Calculated properties

Sc2RhZn16 (space group R3m); DFT-r2SCAN; product of resistivity and electron mean free path along the least favourable axis 22.5 ×10⁻¹⁶ Ω m²
MnNi4 (space group I4/m, tetragonal); DFT-r2SCAN; number of 3d electrons per manganese atom in filled states 5.7; Mn 3d-band center vs. EF (occupied states) -2.67 eV; number of 3d electrons per nickel atom in filled states 8.8; Ni 3d-band center vs. EF (occupied states) -2.28 eV
YMnInS3 (space group Pnma, orthorhombic); r2SCAN+rVV10; number of 3p electrons per sulfur atom in filled states 4.8; occupied S 3p band center relative to the valence band maximum -2.94 eV
BaAuScTe3 (space group P2_1/m, monoclinic); DFT-HSE06; calculated VBM–CBM gap 0.7 eV
SnBr4 (space group P2_1/c, monoclinic); r2SCAN+rVV10 shifted to the HSE06 gap; static refractive index n(0) 1.90; high-frequency dielectric constant 3.61; n at 589 nm 1.96; birefringence in the long-wavelength limit 0.007; birefringence at 589 nm 0.008; Abbe number (νd) 18
BaPt2Zn4 (space group P4_2/mnm, tetragonal); DFT-r2SCAN; mean Bader effective charge QB of Ba 1.28 e; mean Bader effective charge QB of Pt -1.19 e; mean Bader effective charge QB of Zn 0.28 e
NdPd2Si2 (space group I4/mmm, tetragonal); DFT-r2SCAN; hyperbolic window width 0.00 eV; interband ε2 averaged over 800–2500 nm 27
LaCo2Al (space group P63/mmc); DFT-r2SCAN; hyperbolic window width 0.00 eV; interband ε2 averaged over 800–2500 nm 35
ordered PtGa0.5Al1.5 (space group Pmc2_1, orthorhombic); DFT-r2SCAN; unscreened Drude ħω_p 5.29 eV; lowest principal unscreened plasma frequency 4.97 eV; energy of the lowest-lying plasmon 18.28 eV; plasmonic FOM (−Re ε/Im ε) at 633 nm 0.16; opaque-surface solar absorptance α_sol 39 %; daylight transmittance of a 10 nm film 29 %
BiSc5Te4 (space group Immm, orthorhombic); r2SCAN+rVV10; product of resistivity and electron mean free path along the least favourable axis 16.9 ×10⁻¹⁶ Ω m²
Sc2FeRh (space group P4/mmm, tetragonal); DFT-r2SCAN; Sc local moment -0.28 Bohr magnetons; Fe local moment 2.61 Bohr magnetons; Rh local moment 0.06 Bohr magnetons
YNiAl4Ge2 (space group R-3m, rhombohedral); DFT-r2SCAN; shear elastic modulus 66.1 GPa; Young modulus 161 GPa; Poisson's ratio ν 0.22; mass density 4.51 g/cm^3; bulk modulus (K) 94.5 GPa; Ranganathan–Ostoja-Starzewski anisotropy index 0.16